At the optB88-vdW//rev-vdW-DF2 level, the reaction Ni(CH2CHCH2)(Cp)* → Ni(CH2CHCH2)* + (Cp)* on Al/Ni-terminated NiAl(110) precovered with 12.8 Al per nm² (surface cell area 0.94 nm²) (remark: this method puts whole depositions too far uphill; the surface itself rearranges) shows a reaction energy with each species adsorbed separately of -2.24 eV. According to ωB97M-V//ωB97X-D3(BJ), the fragmentation of gaseous NCl2⁺ to NCl⁺ and a neutral Cl atom (remark: not checked against measurements) has a reaction energy for dissociation at 0 K of 2.77 eV. At the ωB97M-V//PBE0-D3(BJ) level, the gas-phase reaction SiH3(NiPr2) + HF → SiH3F + HNiPr2 (remark: not checked against measurements) shows an enthalpy of reaction at 298 K of -86.1 kJ/mol, a ΔG (298 K, 1 bar) of -92 kJ/mol, a ΔG (500 K, 1 bar) of -96 kJ/mol and a ΔG (700 K, 1 bar) of -99 kJ/mol. According to rev-vdW-DF2, SiI2OCH(CH3)2 adsorbed on Si-terminated C54-TiSi2(111) (remark: this method missed its lab check) has an E_form relative to CH4, H2O, SiH4, HI and H2 gases of -1.60 eV. At the RPBE//r²SCAN+rVV10 level, RuO4 adsorbed on bare copper(111) (0.88 nm² supercell) (remark: not checked against measurements) shows a molecular adsorption energy (negative if bound) of -0.97 eV. At the ωB97M-V//ωB97X-D3(BJ) level, the gas-phase dissociative ionization e⁻ + Pt(O2CH)2 → Pt(O2CH) + O2CH⁺ (rearranged) + 2 e⁻ (remark: not checked against measurements) shows a thermochemical threshold at 0 K of 12.09 eV. According to LDA, rutile TiO2 with 2 Al for Ti and 1 O vacancy in 8 formula units (lowest arrangement found, (110) film strained 50% of the way to the lattice of MoO2, space group Cm, the ideal rutile cell's axes a ≤ b) (remark: not checked against measurements) has an a-axis lattice constant of 4.595 angstrom, a b of 4.595 angstrom, a length of lattice vector c of 2.843 angstrom, a unit-cell volume per formula unit (V/Z) of 30.01 Å^3 and a max(abs(α − 90°), abs(β − 90°), abs(γ − 90°)) of 0.4 deg. At the r²SCAN+rVV10 level, wurtzite-type AlN with calcium substituted on 4.17% and titanium on 4.17% of the cation sites (unstressed, disorder represented by a single Al44Ca2Ti2N48 quasirandom cell) (remark: this method missed its lab check) shows a high-frequency relative permittivity ε∞ perpendicular to c of 4.43 and a high-frequency dielectric constant parallel to the c axis of 4.65. According to rev-vdW-DF2//r²SCAN+rVV10, the reaction Hf-O-H* + LaCp3 → Hf-O-La(C5H5)2* + CpH (next cycle's ligand exchange; following O-H* + HfCl4 → O-HfCl3* + HCl and then O-HfCl3* + H2O → O-HfCl2(OH)* + HCl and then O-HfCl2(OH)* + H2O → O-HfCl(OH)2* + HCl and then O-HfCl(OH)2* + H2O → O-Hf(OH)3* + HCl; the grafted Hf is bonded to one O and one OH of the surface) on α-cristobalite SiO2(101) terminated by 4.9 non-geminal single silanol groups per nm² (1.63 nm² surface cell) (remark: r2SCAN+rVV10 missed its lab check on barriers) has a forward reaction barrier from the adsorbed state of 0.59 eV, an apparent activation energy (TS relative to the separated reactants) of -0.69 eV, an activation energy of the reverse reaction starting from the adsorbed products of 0.54 eV and an overall energy barrier including desorption (largest rise from any state to a later one) of 1.01 eV. At the LAK on r²SCAN geometries level, diamond-structure Ge (Fd-3m) in which In replaces 0.781% of the atoms (N_In = 3.4×10²⁰ cm⁻³) (periodically repeated neutral dopants, lattice constants fixed at the undoped r2SCAN values, no SOC, L-point conduction band edge) (remark: not checked against measurements) shows a shift of the valence band maximum on doping, referenced to the host atomic cores of 0.088 eV, a fraction of spectral weight preserved at the valence band edge of 93 %, a percentage contribution of indium to the valence band maximum (VBM) of 2.9 %, a dopant-induced CB edge shift (host-core reference) of 0.026 eV, a remaining spectral weight at the bottom of the conduction band of 97 % and an In character of the CBM of 0.2 %. According to rev-vdW-DF2, CH2C(C)C(CH2)CH2* on Ru(10-15) (remark: this method missed its lab check) has a formation energy referenced to gas-phase CH4 and H2 of 4.08 eV. At the B2GP-PLYP-D3(BJ)//ωB97X-D3(BJ) level, the gas-phase electron-impact dissociative ionization e + WSCl3 → WCl3⁺ + S + 2e (remark: not checked against measurements; a ground state's spin is unsure) shows a thermochemical threshold at 0 K of 13.40 eV.